(110) tetragonal CoNiGeSi surface in P4mm, 8.9 Å slab / PBE (remark: doubtful: it includes the strain energy of another functional's geometry) / surface energy γ: 0.89 J m-2
CsCl-type TlI in Pm-3m, (110) surface, 14.9 Å film / LDA / theoretical minimum direct energy gap: 1.843 eV; vs measured: bulk TlI (Cmcm): band gap 2.79 eV
(10-10) wurtzite cadmium telluride surface, 16.2 Å slab / PBE / VBM depth below vacuum: 5.29 eV; vs measured: CdTe (phase not stated): ionisation energy 5.78 eV (p-type, quoted as hole affinity)
cubic molybdenum (Mo) in Im-3m, lead at a substitutional site, Pb doping level: 1.85% / PBE / a-axis length: 3.170 Å / average distance from the impurity site to the 8 nearest atoms: 2.836 Å / relative change in volume per atom: 0.786 %
cubic Ti3Sb / PBEsol / DOS within ~0.4 eV of E_F: 1.483 states/eV per atom
2H-lead iodide, neutral vacancy on the iodine sublattice, 27-atom supercell at -3% equibiaxial strain parallel to (0001), Pb-rich growth conditions / MACE-MPA-0 (machine-learned potential) (remark: doubtful: it includes the strain energy of another functional's geometry) / formation energy: 0.44 eV
WRe3O12 in Pmm2, N substituting for O (site 1 of 12), 4.17% N / r²SCAN+rVV10 (remark: doubtful) / DOS within ~0.4 eV of E_F: 0.215 states/eV per atom
ScAlO3 in R3c, (11-20) surface, 7.7 Å film / r²SCAN+D3(BJ) / surface energy γ: 1.95 J m-2